Calculated properties

| Compound | Space group | System | expt. | Functional | Remark | Result |
|---|---|---|---|---|---|---|
| BaCu2Te2 | No. 62 | As dopant on a Te site (As_{Te}) (site 1 of 2), 1 out of 16 | - | DFT-HSE06 | - | calculated largest eigenvalue gap in the neighborhood of the Fermi level 1.131 eV; calculated occupied-unoccupied gap 0.000 eV |
| CdSn4Te5 | No. 139 | - | - | DFT-HSE06 | doubtful: it includes the strain energy of another functional's geometry | formation energy per atom -0.3 eV/atom |
| CdHgZnS3 | No. 4 | - | - | DFT-HSE06 | - | shortest interatomic distance 2.351 Å |
| PdZrMoSe6 | No. 8 | neutral vacancy on the Se sublattice (V_{Se}) (site 5 of 6), 27-atom supercell | - | rVV10 | - | DOS within ~0.4 eV of E_F 0.381 states/eV per atom |
| Ba2CdAsBi | Cmc21 | (100) surface, 9.4 Å film | - | DFT-r2SCAN | - | conduction band minimum below the vacuum level 2.7 eV |
| La2Pd2Cu(1 0 0) slab | No. 71 | d_slab = 6.8 Å | - | HISS+SOC | doubtful: it includes the strain energy of another functional's geometry | surface energy 1.1 J m⁻² |
| Cu2ZrS3 | No. 11 | - | - | r²SCAN+D3(BJ) | - | electron effective mass m* 0.77 m_e |
| BaCaZnP2 | No. 36 | - | - | r²SCAN+rVV10 | - | electron effective mass m* 0.33 m_e |
| Mg3La4Sc | P4/mmm | (110) surface, 11.0 Å film | - | DFT-HSE06 | - | calculated band gap E_g 0.0 eV |
| YbPdPb | No. 189 | Au dopant on a Pd site (Au_{Pd}) (next to 3 Pb and 6 Yb), dopant: Au, 5.56% | - | DFT (LDA) | - | DOS within ~0.4 eV of E_F 0.482 states/eV per atom |
| sulphotsumoite (Bi3Te2S) | - | - | a = 4.316, c = 23.43 Å (sulphotsumoite) | rVV10 | - | cell parameter a 4.416 Å; c-axis lattice parameter 23.68 Å |
| BaRu2As2 | - | (101) slab, roughly 8 angstroms thick, using the ordered phase's crystallographic axes, outermost arsenic atoms replaced by phosphorus | - | DFT-r2SCAN | - | DOS within ~0.2 eV of E_F 0.762 states/eV per atom |